According to PBEsol on HSE06 geometries, Os replacing Si in beta-silicon nitride (P63/m, no. 176) (charge +1, spin 1/2, about Cs symmetry, nucleus: Os with 4 N at 1.84 to 1.96 Å, part of the defect and with the most spin) (remark: transition-metal guests' couplings missed their lab check; the orbital term is left out, and may be large; the isotropic part lacks core polarization) has an axial ¹⁸⁹Os hyperfine coupling b (A∥ = a + 2b) of -68.5 MHz.
According to DD-PBE0 on HSE06 geometries, Os on Si's site in 4H-SiC (P63mc) (4H polytype, charge +1, spin 1/2, on the quasi-cubic site of Si, about Cs symmetry, nucleus: Os with 4 C at 1.95 to 1.98 Å, part of the defect and with the most spin) (remark: transition-metal guests' couplings missed their lab check; the orbital term is left out, and may be large; the isotropic part lacks core polarization) has an axial ¹⁸⁹Os hyperfine coupling b (A∥ = a + 2b) of -64.5 MHz.